Within LDA (VWN), trigonal CdZnTe2 (P3m1) is found to have a calculated min. direct gap of 0.571 eV.
trigonal SrLa2Sn3O9 (P-3m1) was studied in DFT (PBEsol), where its electronic DOS in a window of about ±0.4 eV centered on the Fermi energy equals 0.425 states/eV per atom.
Within r2SCAN meta-GGA, rutile SnO2 (P42/mnm) (-1.6% biaxial strain in the (001) plane) is found to have an electron band mass of 0.22 m_e. In the lab, unstrained SnO2 (P42/mnm) shows an electron mass of 0.3 m_e (density-of-states).
monoclinic InAl3O6 (Cm) ((010) in-plane biaxial strain of +2.4%, no out-of-plane cell relaxation) was studied in r2SCAN meta-GGA, where its ΔE vs. the undeformed cell equals 15.03 meV per atom and its ⟨σ_∥⟩ (tension positive) equals 9.489 GPa.
monoclinic CoNiSiS4 (Cm) was studied in DFT (PBE), where its electronic DOS in a window of about ±0.2 eV centered on the Fermi energy equals 0.455 states/eV per atom.
MgSnO2 (P3m1) was studied in DFT-LDA (remark: doubtful: it includes the strain energy of another functional's geometry), where its formation energy equals -2.00 eV per atom.
Within DFT (PBEsol), orthorhombic SnS (stannous sulfide) (Pnma) (-1.6% biaxial strain parallel to (010)) (remark: without LO-TO splitting) is found to have a maximum zone-center phonon frequency (no LO-TO splitting) of 281 1/cm.
FeCoPdNi (Pmm2) was studied in MACE-MPA-0 (machine-learned potential), where its V/N equals 12.5 Å3/atom.